DFT results

* zinc-blende ZnSe in F-43m, Ge on Se's site: HSE06 hybrid DFT (remark: a charge may not be stable; the host's gap may be too narrow) (4+/2+) defect level above the top of the valence band 0.22 eV, (4+/2+) defect level below the bottom of the conduction band 2.20 eV
* Sc-Al compound ScAl in Pm-3m, manganese incorporated on the aluminum sublattice: r2SCAN meta-GGA (remark: not checked against measurements) defect formation energy of dissolved Mn, chemical potentials fixed by bulk Mn and bulk Al 0.66 eV
* monoclinic hafnium(IV) oxide, defect pair of fluorine incorporated on the oxygen sublattice and scandium incorporated on the hafnium sublattice, charge +1, spin 1/2, on the O site with 3 Hf at a mean 2.08 Å, about C1 symmetry, nucleus: O with 3 Hf at 2.04 to 2.19 Å, 2.69 Å from the atom with the most spin: r2SCAN on HSE06 geometries ¹⁷O CQ -1.75 MHz, ∫(ρ↑ − ρ↓) dV over the atom's Voronoi cell 0.085 electrons
* isolated Pt adatom at the A-type step (square microfacet) of Os(0001): transition-state theory on RPBE with r2SCAN+rVV10's prefactor (remark: the same calculation in r2SCAN+rVV10 missed its lab check on barriers) rate constant k(25 °C) per path for descent of the step by hopping 3.7e+06 s⁻¹, rate constant k(100 °C) per path for descent of the step by hopping 5.1e+07 s⁻¹, rate constant k(250 °C) per path for descent of the step by hopping 1e+09 s⁻¹, rate constant k(400 °C) per path for descent of the step by hopping 5.3e+09 s⁻¹
* F on O's site in amorphous In-Ga-Zn oxide (In:Ga:Zn = 4:1:1), at an O site originally bonded to Zn at 1.96 Å, In at 2.09 Å, In at 2.14 Å, In at 2.20 Å: HISS (remark: a learned potential made the glass; not checked against measurements; one site in one model) Fermi level, counted upwards from the conduction band minimum, at which the ion takes two electrons and parts into a neutral O vacancy and a distant ion (charge +1) 0.68 eV
* Cl-substituted CdTe (F-43m, 3.12% Cl occupancy on the Te site, 4.5×10²⁰ cm⁻³), periodic array of neutral dopants, at the undoped r2SCAN+rVV10 lattice, no spin-orbit coupling: r2SCAN meta-GGA (remark: not checked against measurements) free-electron density normalized to the dopant density (n/N_dop) 1
* bare NiSi(010), in the setting Pnma, whose b is the shortest axis, C atom (bonded to 2 H, N and C; C-N 1.49 Å, C-C 1.52 Å; one of 2 alike) of intact adsorbed SiH2(NEt2)2, coverage 0.44 per nm²: r2SCAN ΔSCF on r2SCAN+rVV10 geometries (remark: its lab check passed, but had no case like this; the thin slab distorts; the surface is metastable, as it has a lower form) C 1s binding energy (referenced to the Fermi level, calibrated to one measured line) 285.85 eV
* Si-N bond breaking by H2O (aqueous, Si3N4 cluster model Si(OH)3-NHSi(NH2)3), 3 further explicit waters, in pure water, associative path: ωB97M-V/C-PCM//B3LYP-D4 (remark: this method missed its lab check) Gibbs free energy of the product complex relative to the separated reactants at 25 °C -18.5 kJ mol⁻¹